With r2SCAN+rVV10, we obtain for Fm-3m TiN(100) on Fm-3m BaO(100) (remark: this method failed a lab check: work of separation) a work of separation of 0.733 J/m².
Calculations on a WS2/BiITe heterobilayer with r2SCAN+rVV10 with HSE06 band edges (remark: this method failed a lab check: barrier for holes) yield a hole barrier from the lower sheet into the upper of 0.0601 eV.
Calculations on an InSb(100) [F-43m]/NaI(100) [Fm-3m] junction with r2SCAN+rVV10 with HSE06 band edges yield a valence offset (film less substrate) of 2.61 eV and a conduction offset (film less substrate) of -1.77 eV.
With r2SCAN+rVV10, we obtain for CuI(111)A [F-43m] on top of Zn2SiO4(21-31) [R-3] a work of separation of 0.611 J/m², a shortest distance across of 1.92 Å and an interface dipole of -0.245 eV.
With r2SCAN+rVV10 with HSE06 band edges, we obtain for PtSi(011) [Pnma] on Y2O3(110) [Ia-3] (remark: this method failed a lab check: a barrier's change between two metals on one substrate) an electron barrier of 1.75 eV and a hole barrier of 3.93 eV.
Calculations on LaPt2(100) [Fd-3m] on top of Fe(100) [Im-3m] with r2SCAN+rVV10 yield a work of separation of 3.50 J/m², a shortest distance across of 2.57 Å and a contact potential of 0.193 eV.
With r2SCAN+rVV10 with HSE06 band edges, we obtain for Al(110) [Fm-3m] on Nb2Se9(010) [P-1], lattice match 3 (remark: this method failed a lab check: a barrier's change between two metals on one substrate) an electron barrier of 0.918 eV and a hole barrier of 0.570 eV.
Calculations on Pd4S(001) [P-421c] on top of Cu(100) [Fm-3m] with r2SCAN+rVV10 yield a work of separation of 3.60 J/m², a shortest distance across of 2.45 Å and a contact potential of 0.143 eV.